r2SCAN run on TaPd12Sn3 (P4/mmm), antimony dopant on a tin site (site 2 of 2), 1 in every 6 substituted finished: substitution energy = 0.63 eV
MACE-MPA-0+D3(BJ) (machine-learned potential) run on ordered HgS0.5Se0.5 (I-42d), arsenic dopant on a selenium site, 1 in every 10 substituted finished: substitution energy = 0.98 eV
SCAN+rVV10 run on chalcopyrite CuAlSe2, tin dopant on a copper site, 1 in every 10 substituted (remark: doubtful: it includes the strain energy of another functional's geometry) finished: substitution energy = 2.88 eV
r²SCAN+SOC run on Sr2CuO3 (Immm), bismuth dopant on a strontium site, 1 in every 10 substituted (remark: doubtful: it includes the strain energy of another functional's geometry) finished: substitution energy = 4.93 eV
HSE06 run on Mg4RhAu2Ag (R-3m), tin dopant on a magnesium site (next to 3 Ag, 4 Au, 6 Mg and 1 Rh), 1 in every 16 substituted (remark: doubtful) finished: substitution energy = 0.47 eV
r2SCAN run on MgZrRh (P4/nmm), Pb substituting for Mg, 1 in 18 finished: substitution energy = 0.37 eV
SevenNet-l3i5 (machine-learned potential) run on Nb2V2C3 (R3m), manganese dopant on a niobium site (6-fold site), 1 in every 8 substituted finished: substitution energy = 2.11 eV
WC run on Ga2Al4N3P3 (P3m1), tin dopant on a gallium site (4-fold site), 1 in every 8 substituted (remark: doubtful: it includes the strain energy of another functional's geometry) finished: substitution energy = 1.67 eV
r²SCAN+SOC run on Sc4N2Te3 (Pnma), yttrium dopant on a scandium site (9-fold site), 1 in every 16 substituted (remark: doubtful: it includes the strain energy of another functional's geometry) finished: substitution energy = -0.13 eV
HSE06 run on SrMg4Zn (Pmma), cadmium dopant on a magnesium site (next to 6 Mg, 4 Sr and 2 Zn), 1 in every 16 substituted finished: substitution energy = -0.30 eV
r2SCAN run on AgAl5 (P3m1), cadmium dopant on an aluminum site (site 6 of 10), 1 in every 40 substituted finished: substitution energy = 0.75 eV
PET-OMat-S (machine-learned potential) run on Co5B2Si (Fmmm), iron dopant on a cobalt site (3-fold site), 1 in every 20 substituted finished: substitution energy = 0.01 eV